{"compound": "rhombohedral O12WY6", "space_group": "R-3", "method": "DFT (r2SCAN)", "remark": "doubtful", "electron band mass [m_0]": 6.10}
{"compound": "cubic AlBeIrTi", "space_group": "F-43m", "method": "hybrid DFT (HSE06)", "electron band mass [m_0]": 2.56}
{"compound": "C6H12N2O8", "space_group": "P-1", "system": "at 6 GPa", "method": "rVV10", "remark": "doubtful", "electron band mass [m_0]": 3.12}
{"compound": "NaAlSe2", "space_group": "I-42d", "system": "+1.6% uniaxial strain along [110], other dimensions held", "method": "DFT-PBEsol", "electron band mass [m_0]": 0.22}
{"compound": "rhombohedral F6HgPd", "space_group": "R-3", "method": "DFT-PBEsol", "electron band mass [m_0]": 3.05}
{"compound": "orthorhombic Mg2PbSe2Te", "space_group": "Immm", "system": "+1.5% [001] uniaxial strain", "method": "mTASK", "electron band mass [m_0]": 0.14}
{"compound": "thortveitite (Sc2Si2O7)", "space_group": "C2/m", "system": "at 3 GPa", "method": "vdW-DF-cx", "electron band mass [m_0]": 1.99}
{"compound": "tetragonal Mg2Pb2SSe3", "space_group": "P4mm", "system": "(110) in-plane biaxial strain of +3%", "method": "DFT (r2SCAN)", "electron band mass [m_0]": 0.40}